Computed values

## melt-quenched amorphous InGaZnO4 (quench rate 3 K/ps), O atom (bonded to 1 In, 1 Ga and 1 Zn; 2.71 Å from the defect) at an O vacancy holding one H (charge -1; as H on metal; the missing O was bonded to 1 In, 1 Ga and 2 Zn; nearest metals Zn at 1.6 Å, Zn at 1.9 Å, Ga at 2.2 Å, In at 2.6 Å and Ga at 3.0 Å)
r2SCAN results
remark: not checked against measurements; a learned potential made the glass; metals trap two of the electrons, and in HSE06 such forms are almost never as stable as charge +1; without the cell's charged background, about 0.2 eV higher per unit of positive charge; with the core hole its sign may differ
initial-state O 1s core-level binding energy shift relative to the O average in the defect-free film: -0.30 eV
initial-state O 1s core-level binding energy shift relative to the same atom in the defect-free structure: -0.01 eV